Calculated properties

When trigonal zinc titanium vanadium nitride (Zn$_{8}$Ti$_{6}$V$_{6}$N$_{9}$) [P$\bar{3}$, no. 147] is calculated with r2SCAN, the max. atomic moment is 0.96 μB, the saturation magnetisation μ_0M_s is 0.00 T, the magnitude of the spin polarisation P at the Fermi energy is 0.00 % and the energy of the lowest non-ferromagnetic order relative to the ferromagnetic state is -12 meV per magnetic atom.

When the (101) surface of AgInV2O7 [C2] (slab: large) is calculated with RPBE, the RPBE adsorption energy of OH is 1.08 eV.

We ran r2SCAN on tetragonal sodium manganese germanide (NaMn$_{4}$Ge$_{2}$) [P4/nmm, no. 129] and found that its theoretical density is 5.49 g/cm^3, its energy above the lowest-energy combination of other phases is 2 meV/atom, its cohesive energy per atom is 3.27 eV per atom and its DOS at E$_{F}$ is 0.53 per eV per atom.

We ran r2SCAN on trigonal rubidium scandium aluminum fluoride (Rb$_{3}$Sc$_{2}$AlF$_{12}$) [P3$_{1}$, no. 144] and found that its high-frequency dielectric constant ε$_{∞}$ (r2SCAN) is 2.01.